Calculated properties

formula; symmetry; case; method; remark; result
omega-titanium; -; +0.75% shear strain between [11-20] and [0001]; GGA-PBEsol; -; "mean NN distance 2.671 angstrom; minimum first-shell distance around Ti 2.607 angstrom; longest Ti–X distance (X = first-shell neighbor) 2.967 angstrom"
Al3Ag; P4/mmm; on the lattice of Ru3Ag; GGA-PBEsol; -; "mean NN distance 2.688 angstrom; avg. NN distance at the Al site (12 neighbors) 2.718 angstrom"
GaAlO3 (gallium aluminum oxide); R3m; +1.5% biaxial strain in the (0001) plane, other dimensions held; rev-vdW-DF2; -; "mean NN distance 1.878 angstrom; minimum first-shell distance around Al 1.917 angstrom; longest Al–X distance (X = first-shell neighbor) 2.115 angstrom"
WSiAs; P4/nmm; on the lattice of NbSiAs; r²SCAN; -; "mean NN distance 2.591 angstrom; avg. NN distance at the W site (9 neighbors) 2.689 angstrom"
ScGaN2 (scandium gallium nitride); P-4m2; on the lattice of ScAlN2; GGA-PBEsol; -; "mean NN distance 1.977 angstrom; avg. NN distance at the Ga site (4 neighbors) 1.955 angstrom"
Ni-Ru-Al compound NiRuAl; P3m1; on the lattice of NiCuAl; GGA-PBEsol; -; "mean NN distance 2.460 angstrom; avg. NN distance at the Ru site (12 neighbors) 2.597 angstrom"
SrGaSiH; P3m1; +2.4% biaxial strain in the (0001) plane; GGA-PBEsol; doubtful; "mean NN distance 2.121 angstrom; minimum first-shell distance around H 1.750 angstrom; longest H–X distance (X = first-shell neighbor) 1.750 angstrom"
cubic perovskite cesium germanium bromide; -; on the lattice of CsCdBr3; GGA-PBEsol; -; "mean NN distance 2.971 angstrom; avg. NN distance at the Ge site (6 neighbors) 2.744 angstrom"
aluminum antimonide; -; +3% uniaxial strain along [110], other dimensions held; GGA-PBEsol; -; "mean NN distance 2.681 angstrom; minimum first-shell distance around Al 2.681 angstrom; longest Al–X distance (X = first-shell neighbor) 2.704 angstrom"
KInSe2 (potassium indium selenide); I4/mcm; on the lattice of TlInSe2; GGA-PBEsol; -; "mean NN distance 2.812 angstrom; avg. NN distance at the K site (10 neighbors) 3.404 angstrom"
GeSi3; P3m1; +1.6% biaxial strain in the (0001) plane, other dimensions held; GGA-PBEsol; -; "mean NN distance 2.392 angstrom; minimum first-shell distance around Si 2.378 angstrom; longest Si–X distance (X = first-shell neighbor) 2.432 angstrom"
Zr-Ag-Cu-Al compound ZrAgCuAl; P4mm; on the lattice of TiAgCuAl; GGA-PBEsol; -; "mean NN distance 2.592 angstrom; avg. NN distance at the Zr site (12 neighbors) 2.882 angstrom"
zinc-blende BP; F-43m; +1% uniaxial strain along [111], other dimensions held; GGA-PBEsol; -; "mean NN distance 1.962 angstrom; minimum first-shell distance around B 1.962 angstrom; longest B–X distance (X = first-shell neighbor) 1.973 angstrom"
IrSi; Pnma; on the lattice of NiSi; GGA-PBEsol; -; "mean NN distance 2.289 angstrom; avg. NN distance at the Ir site (10 neighbors) 2.469 angstrom"
LaCuSb2 (lanthanum copper antimonide); P4/nmm; on the lattice of LaAgSb2; GGA-PBEsol; -; "mean NN distance 2.933 angstrom; avg. NN distance at the Cu site (8 neighbors) 2.884 angstrom"
ScAlN2 (scandium aluminum nitride); P-4m2; +1.5% biaxial strain in the (100) plane, other dimensions held; GGA-PBEsol; -; "mean NN distance 1.985 angstrom; minimum first-shell distance around Al 1.946 angstrom; longest Al–X distance (X = first-shell neighbor) 1.961 angstrom"